{"formula": "scission of surface-bound Al(C2H5)3Cl into surface-bound Al(C2H5)2Cl and C2H5 on the Al/Sc termination of Al3Sc(111)", "xc": "harmonic transition-state theory on rev-vdW-DF2", "remark": "this method missed its lab check on barriers", "log10 kf(200 °C) in s⁻¹": 8.1, "log10 kf(300 °C) in s⁻¹": 8.8, "log10 kf(400 °C) in s⁻¹": 9.4, "300 °C reverse rate constant per site at unit coverages, log10(k/s⁻¹)": 3.0}
{"formula": "Sn(CH3N5)(OH)(H2O)2⁺ (aq)", "case": "distorted seesaw, singlet, ligand bound by 1 ring N, protonated at ring N; ligand, in any protonation state: 5-aminotetrazolate", "xc": "ωB97M-V/SMD//B3LYP-D4 with no outer waters", "Wiberg bond order of the Sn–N(ring) bond": 0.43, "Sn–OH Wiberg bond index": 0.62, "WBI_min(Sn–OH2)": 0.21, "max. WBI(Sn–OH2)": 0.23}
{"formula": "amorphous In-Ga-Zn oxide (In:Ga:Zn = 3:1:1)", "case": "In atom (bonded to 6 O at 2.13 to 2.26 Å), defect-free, quenched sample 3", "xc": "DFT (r2SCAN)", "remark": "such values missed their lab check, which had only other elements; a learned potential made the glass", "¹¹⁵In NMR quadrupolar coupling parameter C_Q [MHz]": -188, "electric-field-gradient (EFG) asymmetry η": 0.16}
{"formula": "a Si dangling bond (backed by two O and one Si) near the interface of SiO2 on Si(110)", "case": "1.4 Å into the amorphous SiO2 from interface 1, total charge 0, reaction: Si• + HF → Si-F + H", "xc": "LC-ωPBE", "remark": "one path at one site in one model; the released atom ends up bonded, not free; not checked against measurements", "ΔE_rxn [eV]": -1.02}
{"formula": "amorphous In-Ga-Zn oxide (In:Ga:Zn = 2:1:2)", "case": "O atom (neighbours Ga at 1.85 Å (which has 4 O), Ga at 1.87 Å (4 O), Zn at 2.09 Å (3 O); 3.16 Å from the defect) at an O vacancy (charge 0; the missing O was bonded to 1 In, 1 Ga and 2 Zn; nearest metals Zn at 1.6 Å, Ga at 1.8 Å, Zn at 1.8 Å, In at 2.9 Å and Zn at 3.4 Å)", "xc": "r2SCAN with half a core hole", "remark": "such values missed their lab check; a learned potential made the glass", "defect-induced shift of the same atom's O K-edge onset [eV]": -0.53, "shift in the center of gravity of the O K-edge absorption relative to the same atom without the defect [eV]": -0.08}
{"formula": "otherwise H-covered Si(001)-(2×1) with SB steps (rebonded)", "case": "reaction GeH3SiH3(g) → GeH2SiH3* + H* (dissociative adsorption) at two neighbouring rebonded atoms at a step's foot (bare Si and bare Si), 4.73 nm² cell", "xc": "transition-state theory on rev-vdW-DF2//r2SCAN+rVV10", "remark": "r2SCAN+rVV10 missed its lab check on barriers", "log₁₀ of the rate of crossing the barrier from the gas, per free site, in s⁻¹, at p = 1 Torr and T = 800 °C": 4.0, "log₁₀ of the rate of crossing the barrier from the gas, per free site, in s⁻¹, at p = 1 Torr and T = 1000 °C": 3.6}
{"formula": "gaseous BCl2(AsH3)", "case": "name: (arsine)dichloroboron", "xc": "ωB97M-V//ωB97X-D3(BJ)", "hole-orbital RMS radius (vertical ionisation) [Å]": 2.0}
{"formula": "*CH3CH2CH2 → *CH3CH2CH + *H on the Co/Si-terminated CoSi(100) facet", "xc": "harmonic transition-state theory on rev-vdW-DF2", "remark": "this method missed its lab check on barriers", "log10 kf(200 °C) in s⁻¹": 8.0, "log10 kf(300 °C) in s⁻¹": 8.9, "log10 kf(400 °C) in s⁻¹": 9.6, "300 °C reverse rate constant per site at unit coverages, log10(k/s⁻¹)": 11.7}
{"formula": "gaseous CF3CHFCHF2", "case": "name: 1,1,1,2,3,3-hexafluoropropane", "xc": "binary-encounter-Bethe (BEB) theory on Hartree-Fock orbitals with an ωB97M-V threshold", "remark": "its ionization threshold is unsure", "maximum total electron-impact ionization cross section [Å²]": 10.2}
{"formula": "alpha-quartz SiO2(0001) bearing 9.7 geminal silanol groups per square nanometer", "case": "N atom (in C11H25HfN3; bonded to H, 2 C and Hf; donating an H bond to O; N-C 1.47 to 1.48 Å, N-Hf 2.39 Å) of reacted HfCp(NMe2)3 (turned into C11H25HfN3 (with H2 from the slab, on O)), coverage 0.70 per nm²", "xc": "r2SCAN ΔSCF on r2SCAN+rVV10 geometries", "remark": "its lab check passed, but had no case like this; other products may be lower", "EB(N 1s) (adsorbate-free surface E_vac = 0, calibrated to one experimental line) [eV]": 406.12}
{"formula": "hydrogenated amorphous silicon carbide (SiC:H) with 42% H (modelled as Si40C44H60)", "case": "reaction Si-Si + HF → Si-F + H-Si of one molecule with one Si-Si bond, lowest found in a search over such bonds", "xc": "PBE0-D3(BJ) on r2SCAN+rVV10 geometries", "remark": "the same calculation in r2SCAN+rVV10 missed its lab check on reaction energies; the glass is a bond-switching model", "net reaction energy E_rxn (reference: molecule in vacuum and empty glass matrix, negative values favorable) [eV]": -1.92}
{"formula": "a-Al2O3 (7.2 OH/nm²)", "case": "reaction [C2H2N3]* + Mo(CO)6 → [C2H2N3]Mo(CO)5* + CO at a full inhibitor layer of 1,2,4-triazole (bound by triazole + OH* → C2H2N3* + H2O; 2.7 per nm²), 1.11 nm² cell", "xc": "HSE06-D3(BJ)//r2SCAN+rVV10", "remark": "not checked against measurements; one patch of a glass that a learned potential made; the slab has a lower form", "reaction energy to the adsorbed products, relative to the separated reactants [eV]": 0.16, "ΔEr for non-interacting reactants going to non-interacting products [eV]": 0.38}
{"formula": "non-crystalline InGaZnO4", "case": "O atom (bonded to 1 In, 2 Ga and 1 Zn; 2.95 Å from the defect) at interstitial H (charge +1; as a hydroxyl; nearest metals Ga at 2.4 Å, Zn at 2.4 Å, Zn at 2.5 Å, Zn at 2.8 Å and Ga at 2.9 Å)", "xc": "DFT (r2SCAN)", "remark": "such values missed their lab check; a learned potential made the glass", "C_Q(¹⁷O) [MHz]": 2.45, "electric-field-gradient (EFG) asymmetry η": 0.38}
{"formula": "unsupported 8-cation-layer HfO2 (100) slab cleaved from the tetragonal P42/nmc phase", "case": "indexed on a 3.6 × 3.6 × 5.2 Å cell, at -1.5% biaxial strain, bare", "xc": "r2SCAN+rVV10", "remark": "not checked against measurements", "bulk in-plane stress parallel to the 5.08 Å cell axis at the film's strain (negative if compressive) [GPa]": -5.96, "bulk stress σyy at the same strain (y in-plane and perpendicular to the 5.08 Å cell edge, tension positive) [GPa]": -4.64, "absolute off-diagonal in-plane stress σxy of the equally strained bulk crystal (x ∥ 5.08 Å lattice vector) [GPa]": 0.05}
{"formula": "gas-phase ZnClBr fragmenting into ZnCl and atomic bromine", "xc": "PBE0-D3(BJ)//ωB97X-D3(BJ)", "remark": "not checked against measurements", "energy required to break the bond at T = 0 K [eV]": 3.82}
{"formula": "bare, unpassivated NiSi(010) (space group No. 62, Pnma setting, b shortest)", "case": "surface Ni atom (bonded to 4 Si, and to Cl of the adsorbate; 0.2 Å above the adsorbate-free surface's top heavy atom) beside intact adsorbed TiCl4, coverage 0.89 per nm²", "xc": "r2SCAN+rVV10", "remark": "the thin slab distorts; the surface is metastable, as it has a lower form; may be in another magnetic state; at best metastable, as a reacted form is lower", "minimum Ni–Si bond length [Å]": 2.25, "maximum Ni–Si bond length [Å]": 2.38, "r(Ni_surf–Cl_ads) [Å]": 2.28}
{"formula": "clean copper (100) surface", "case": "ordered monolayer of the phosphonic acid C12H27O3P (R-PO(OH)2 → RPO3H* + ½ H2, R = dodecyl)", "xc": "r2SCAN+rVV10 on rev-vdW-DF2 geometries", "remark": "this kind of calculation missed its lab check; at one density or more, a proton has passed between the heads, so the equation gives their average form", "most stable coverage by energy per molecule (among 3.94, 4.51 and 5.26) [molecules/nm²]": 4.51}
{"formula": "the reaction Al(EtCp)Cl* → Al(EtCp)* + Cl* on Al/Ni-terminated NiAl(110)", "xc": "RPBE//rev-vdW-DF2", "remark": "this method puts whole depositions too far uphill", "reaction energy with each species adsorbed separately [eV]": -0.03}
{"formula": "gas-phase addition reaction of WOF4 with HI giving W(OH)F4I", "xc": "ωB97X-D3(BJ)", "ΔS of reaction at 1 bar and 298 K [J/(mol K)]": -126.8, "zero-point energy correction to the reaction enthalpy [kJ/mol]": 12.7}
{"formula": "Ge(110), with one H on each top Ge atom", "case": "etch step (*Ge)(*GeH)2GeH + H2O(g) → (*Ge)(*GeH)2Ge(OH) + H2(g) (H2O replacing H), 1.36 nm² cell", "xc": "transition-state theory on HSE06-D3(BJ)//r2SCAN+rVV10", "remark": "r2SCAN+rVV10 missed its lab check on barriers", "base-10 logarithm of the reaction rate in s⁻¹ per unoccupied site, starting from the gaseous reactant at 1 Torr and 25 °C": -25.6, "base-10 logarithm of the reaction rate in s⁻¹ per unoccupied site, starting from the gaseous reactant at 1 Torr and 250 °C": -13.5, "base-10 logarithm of the reaction rate in s⁻¹ per unoccupied site, starting from the gaseous reactant at 1 Torr and 600 °C": -6.9, "log10 of the forward rate constant (s⁻¹) at 25 °C, starting from the adsorbed reactant": -19.2}
{"formula": "silver", "case": "substitutional ruthenium impurity (Ru_Ag)", "xc": "DFT (r2SCAN)", "remark": "the same calculation in PBEsol missed its lab check", "defect relaxation volume [Å^3]": -2.8, "biaxial strain coefficient of the formation energy, (111) plane, tensile strain positive [meV/%]": 20, "∂E_form/∂ε for [100] uniaxial loading with free lateral relaxation, tensile strain positive [meV/%]": 3}
{"formula": "polar orthorhombic (Pca21) HfO2 with Si on 3.12% of the cation sites and Sn on 3.12% of the cation sites", "case": "stress-free, one quasi-random Hf30SiSnO64 cell", "xc": "DFT (LDA)", "remark": "not checked against measurements", "average ion-clamped dielectric constant ε∞": 5.11}
{"formula": "the reaction Al(CH3CH(CH2)CH3)2Cl* → Al(CH3CH(CH2)CH3)2* + Cl* on Al/Rh-terminated RhAl(110)", "xc": "harmonic transition-state theory on optB88-vdW//rev-vdW-DF2", "remark": "the same calculation in rev-vdW-DF2 missed its lab check on barriers; an adsorbate has partly split", "log10 kf(200 °C) in s⁻¹": 10.1, "log10 kf(300 °C) in s⁻¹": 10.6, "log10 kf(400 °C) in s⁻¹": 11.0}
{"formula": "gas-phase ion-pair dissociation e⁻ + MgH2 → MgH⁺ + H⁻ + e⁻", "xc": "PBE0-D3(BJ)//ωB97X-D3(BJ)", "remark": "not checked against measurements", "thermochemical reaction threshold ΔE(0 K) [eV]": 9.27}
{"formula": "N2H4(ads) → NH2NH(ads) + H(ads) on the Ru(0001) surface", "xc": "optB88-vdW//rev-vdW-DF2", "remark": "the same calculation in rev-vdW-DF2 missed its lab check", "activation energy (Ea) relative to the adsorbed reactant state [eV]": 0.90, "transition-state energy relative to the gas-phase reactant [eV]": -0.78}
{"formula": "TiN(111) with a complete O monolayer at the would-be N positions and 1/3 ML of H bound to O", "case": "F atom (bonded to Ti of the surface; accepting an H bond from O) of reacted NF3 (split into F2N (on Ti) and F (on Ti)), coverage 1.08 per nm²", "xc": "r2SCAN ΔSCF on r2SCAN+rVV10 geometries", "remark": "its lab check passed, but had no case like this; an idealized termination; other products may be lower", "F 1s core-level binding energy (CLBE, Fermi-level reference, aligned to one measured peak) [eV]": 684.56}
{"formula": "neutral Li atom interacting with a neutral W atom in vacuum", "case": "lowest electronic state found, relative to the separate atoms", "xc": "scalar-relativistic r2SCAN", "remark": "not checked against measurements", "potential energy of interaction with the atoms 0.4 Å apart [eV]": 696.8, "potential energy of interaction with the atoms 0.45 Å apart [eV]": 499.9, "potential energy of interaction with the atoms 0.5 Å apart [eV]": 365.3, "potential energy of interaction with the atoms 0.6 Å apart [eV]": 205.8}
{"formula": "amorphous gallium zinc oxide with an atomic Ga:Zn ratio of 1:1", "case": "Ga atom (neighbours O at 1.84, 1.84, 1.86 and 1.89 Å; nearest metal Ga at 3.04 Å; 4.73 Å from the defect) at an O vacancy (charge +1; the missing O was bonded to 2 Ga and 1 Zn; nearest metals Ga at 1.9 Å, Ga at 1.9 Å, Ga at 3.5 Å, Ga at 3.6 Å and Zn at 3.6 Å)", "xc": "HSE06 on r2SCAN geometries", "remark": "a learned potential made the glass; the structure isn't a minimum in HSE06; this form is never the stable one in HSE06", "s-like net spin within the atom's PAW radius [electrons]": 0.003, "on-site p spin magnetisation within the PAW radius [electrons]": 0.004, "net spin of d character in the atom's projector augmented-wave sphere [electrons]": 0.001}
{"formula": "MoP", "sg": "P-6m2", "case": "free-standing 0.92 nm diameter [10-10] nanowire, 26 atoms per repeat, as Mo13P13, 300 K, current along the wire", "xc": "DFT (r2SCAN)", "remark": "not checked against measurements; magnetic here, unlike the bulk, perhaps spuriously; functionals differ widely on its moments; very sensitive to the Fermi level", "ballistic conductance [G₀]": 1.40, "ballistic conductance per unit cross-sectional area [×10¹⁵ S/m²]": 0.162, "ballistic G/A as a fraction of the bulk value": 0.274, "bulk-normalized conductivity (CRTA, same τ as bulk)": 0.0956, "fraction of the ballistic conductance carried by the more conductive spin channel [%]": 50}
{"formula": "bare Rh(111) surface", "case": "surface Rh atom (bonded to 9 Rh, and to C of the adsorbate; 0.1 Å above the adsorbate-free surface's top heavy atom) beside reacted GaEt3 (split into C2H5Ga (on Rh) and 2 × C2H5 (on Rh)), coverage 1.01 per nm²", "xc": "r2SCAN on r2SCAN+rVV10 geometries", "remark": "other products may be lower", "Rh Bader charge (ground state) [e]": 0.06, "final-state Bader charge of Rh, including the core-hole charge [e]": -0.07}
{"formula": "reaction Mo((CH3)3CN)(N(CH3)2)2* → Mo((CH3)3CN)(N(CH3)2)* + N(CH3)2* on Mo(111)", "xc": "optB88-vdW//rev-vdW-DF2", "remark": "the same calculation in rev-vdW-DF2 missed its lab check", "activation energy (Ea) relative to the adsorbed reactant state [eV]": 0.24}
{"formula": "aluminum", "sg": "Fm-3m", "case": "B-N interstitial pair, 108-site supercell, 4.38 Å apart, sharing no host neighbours, B beside 6 Al, N beside 4 Al", "xc": "RPBE on rescaled r2SCAN geometries", "remark": "not checked against measurements; takes r2SCAN's k-mesh correction, which is too large for this functional", "binding energy (positive for attraction) [eV]": -0.042}